Within DFT (r2SCAN), intermetallic Mg₃Ni₂Sn₂ (No. 166) is found to have an E_form of -0.20 eV atom⁻¹.
Within DFT (r2SCAN), intermetallic Sr₂PdSn₈ (No. 123) is found to have an E_form of -0.33 eV atom⁻¹.
ZrNbW6 (P4/mmm) was studied in DFT (r2SCAN), where its E_form equals 0.02 eV atom⁻¹.
BaSrCeBiO₆ (No. 2) was studied in DFT (r2SCAN), where its E_form equals -2.69 eV atom⁻¹.
Within DFT (r2SCAN), Co2ZnSn4 (R-3m) is found to have an E_form of 0.05 eV atom⁻¹.
Within DFT (r2SCAN), K₄CaUSi₄O₁₄ (No. 118) is found to have an E_form of -2.94 eV atom⁻¹.
Within DFT (r2SCAN), CaAuGa3 (Cmcm) is found to have an E_form of -0.56 eV atom⁻¹.
monophosphate tungsten bronze W₅O₁₁(PO₄)₂ (No. 14) was studied in r2SCAN+U, where its E_form equals -2.28 eV atom⁻¹.
Pd₅SiSb (No. 123) was studied in DFT (r2SCAN), where its E_form equals -0.54 eV atom⁻¹.
Within r2SCAN+U, CaLa₉Cr₅Ti₅O₃₀ (No. 1) is found to have an E_form of -3.37 eV atom⁻¹.
ErPuI6 (R-3) was studied in r2SCAN+rVV10, where its E_form equals -1.45 eV atom⁻¹.
Within r2SCAN+U, MgNiSiO₄ olivine is found to have an E_form of -2.59 eV atom⁻¹.